Crystal	Space group	System	Theory	Result
TeAsBr	P3m1, no. 156	-	PBEsol+D3(BJ)	minimum optical phonon frequency ω$_{min}$ at the Γ point (imaginary modes negative) 89.63 cm⁻¹
Cs2US4	I4/mmm, #139	-	HSE06	minimum optical phonon frequency ω$_{min}$ at the Γ point (imaginary modes negative) 49.92 cm⁻¹
CrMn$_2$Pt	Fm$\bar{3}$m, no. 225	-	PET-OMat-S (machine-learned potential)	minimum optical phonon frequency ω$_{min}$ at the Γ point (imaginary modes negative) 152.6 cm⁻¹
CaIn2Sb	P4/mmm	-	PBEsol	minimum optical phonon frequency ω$_{min}$ at the Γ point (imaginary modes negative) -44.09 cm⁻¹
MgScAlTe$_4$	I$\bar{4}$, no. 82	-	PET-OMAD-S (machine-learned potential)	minimum optical phonon frequency ω$_{min}$ at the Γ point (imaginary modes negative) 49.91 cm⁻¹
Sc4SbS3	Pmm2	-	MACE-MPA-0 (machine-learned potential)	minimum optical phonon frequency ω$_{min}$ at the Γ point (imaginary modes negative) 83.82 cm⁻¹
ordered Ga$_2$CS$_{0.5}$Se$_{0.5}$	I$\bar{4}$, no. 82	-	PBEsol	minimum optical phonon frequency ω$_{min}$ at the Γ point (imaginary modes negative) 101.3 cm⁻¹
ordered GaSe$_{0.5}$S$_{0.5}$	P$\bar{6}$m2, no. 187	-	PET-OMAD-S+D3(BJ) (machine-learned potential)	minimum optical phonon frequency ω$_{min}$ at the Γ point (imaginary modes negative) 24.86 cm⁻¹
CaAu$_4$P$_2$	R$\bar{3}$m, no. 166	-	PET-MAD-S 1.6 (machine-learned potential)	minimum optical phonon frequency ω$_{min}$ at the Γ point (imaginary modes negative) -53.69 cm⁻¹
Sr2HfPt4Ga3	P-4m2	-	SevenNet-l3i5 (machine-learned potential)	minimum optical phonon frequency ω$_{min}$ at the Γ point (imaginary modes negative) 39.47 cm⁻¹
NbMo$_6$	R$\bar{3}$m, no. 166	-	MACE-MPA-0 (machine-learned potential)	minimum optical phonon frequency ω$_{min}$ at the Γ point (imaginary modes negative) 162.6 cm⁻¹
hafnium silicon selenide (HfSiSe)	P4/nmm, no. 129	+1% biaxial strain in the (100) plane	PBEsol	minimum optical phonon frequency ω$_{min}$ at the Γ point (imaginary modes negative) 93.43 cm⁻¹
KSrSiO3F	P-6m2	on the lattice of KSrCO3F	PBEsol	minimum optical phonon frequency ω$_{min}$ at the Γ point (imaginary modes negative) -98.03 cm⁻¹; relative permittivity ε$_r$ (electronic contribution, averaged over directions) 2.638; static refractive index n(0) averaged over directions 1.624; extraordinary minus ordinary refractive index -0.095
Sr$_3$MnO	Pm$\bar{3}$m, no. 221	-	vdW-DF2	minimum optical phonon frequency ω$_{min}$ at the Γ point (imaginary modes negative) 80.17 cm⁻¹
Sc$_2$CuGe$_3$	P$\bar{6}$m2, no. 187	-	PET-OMAD-S (machine-learned potential)	minimum optical phonon frequency ω$_{min}$ at the Γ point (imaginary modes negative) -51.60 cm⁻¹
La$_3$B$_2$C$_2$As$_2$	C2/m, no. 12	-	MACE-MPA-0 (machine-learned potential)	minimum optical phonon frequency ω$_{min}$ at the Γ point (imaginary modes negative) 60.79 cm⁻¹
Ga$_2$CO	R$\bar{3}$m, no. 166	-	MACE-MPA-0 (machine-learned potential)	minimum optical phonon frequency ω$_{min}$ at the Γ point (imaginary modes negative) -25.14 cm⁻¹
LaCdIn$_5$	P4/mmm, no. 123	-	HSE06	minimum optical phonon frequency ω$_{min}$ at the Γ point (imaginary modes negative) 35.91 cm⁻¹
Zr$_3$NbAl$_2$C$_2$	P3m1, no. 156	-	HSE06	minimum optical phonon frequency ω$_{min}$ at the Γ point (imaginary modes negative) 75.62 cm⁻¹
TaNi	Pnma, no. 62	-	PBEsol	minimum optical phonon frequency ω$_{min}$ at the Γ point (imaginary modes negative) 74.02 cm⁻¹
Hf2MoGa2	P4/mbm	-	PET-OMAD-S (machine-learned potential)	minimum optical phonon frequency ω$_{min}$ at the Γ point (imaginary modes negative) 39.38 cm⁻¹
Cs$_2$MgPb	Cmcm, no. 63	-	PBEsol	minimum optical phonon frequency ω$_{min}$ at the Γ point (imaginary modes negative) 30.36 cm⁻¹
InSbTe2	P4/mmm	-	GAM	minimum optical phonon frequency ω$_{min}$ at the Γ point (imaginary modes negative) -100.3 cm⁻¹
TaNbMn	Imma, no. 74	-	SevenNet-l3i5 (machine-learned potential)	minimum optical phonon frequency ω$_{min}$ at the Γ point (imaginary modes negative) 83.52 cm⁻¹